Computed values

Calculations on Mo2Ru3Ir2Rh (Amm2) with PET-OMat-S (machine-learned potential) (remark: without LO-TO splitting) yield an ω_max(Γ) of 234 1/cm.
Calculations on orthorhombic Al₂NP (Pmn2₁) with PET-MAD-S 1.6 (machine-learned potential) (remark: without LO-TO splitting) yield an ω_max(Γ) of 635 1/cm.
With PBEsol, we obtain for enargite-type Cu₃PS₄ (+0.8% (001) biaxial strain) (remark: without LO-TO splitting) an ω_max(Γ) of 484 1/cm. Experiment gives unstrained Cu3PS4 (Pmn21) a highest zone-centre phonon of 539 cm⁻¹ (298 K, A' mode, IR and Raman).
Calculations on AgZnAsO4 (I-4) with PBEsol (remark: without LO-TO splitting) yield an ω_max(Γ) of 788 1/cm.
With r2SCAN, we obtain for tetragonal BaPb₃O₄ (I4mm) (+0.75% uniaxial deformation along [100]) (remark: without LO-TO splitting) an ω_max(Γ) of 463 1/cm.
With r2SCAN, we obtain for monoclinic Rb₂HfCl₂I₄ (C2/m) (remark: without LO-TO splitting) an ω_max(Γ) of 292 1/cm.
With SevenNet-l3i5 (machine-learned potential), we obtain for tetragonal Mg₂Sc₂Si₂O (I4/mmm) (remark: without LO-TO splitting) an ω_max(Γ) of 362 1/cm.
With r2SCAN, we obtain for TiNbVBi (I4/mmm) (remark: without LO-TO splitting) an ω_max(Γ) of 255 1/cm.
With rVV10, we obtain for VN2S6 (R3) (remark: without LO-TO splitting) an ω_max(Γ) of 705 1/cm.
With PBEsol, we obtain for tetragonal CuAlSnSe₄ (I4̄) (+1% (001) biaxial strain) (remark: without LO-TO splitting) an ω_max(Γ) of 342 1/cm.
With EAM (force field), we obtain for rhombohedral Ta₂PtCu₃ (R3̄m) (at the lattice parameters of Ta₂PtAl₃) (remark: doubtful: it relaxed to a cell whose proportions differ from the given one's by over 8%; without LO-TO splitting) an ω_max(Γ) of 267 1/cm.
Calculations on tetragonal PtPdSi₄ (P4/mmm) (at p = 15 GPa) with PBEsol (remark: without LO-TO splitting) yield an ω_max(Γ) of 472 1/cm.
Calculations on Heusler TiCo₂Si with MACE-MPA-0 (machine-learned potential) (remark: without LO-TO splitting) yield an ω_max(Γ) of 340 1/cm.
Calculations on tetragonal Mg₂Nb₂Zr (I4/mmm) with PBEsol (remark: without LO-TO splitting) yield an ω_max(Γ) of 247 1/cm.
With PBEsol, we obtain for trigonal In₂Ga₂NSb₃ (P3m1) (under +1.2% shear between [112̄0] and [0001]) (remark: without LO-TO splitting) an ω_max(Γ) of 500 1/cm.
Calculations on orthorhombic NbAu (Pmma) with r2SCAN (remark: without LO-TO splitting) yield an ω_max(Γ) of 200 1/cm.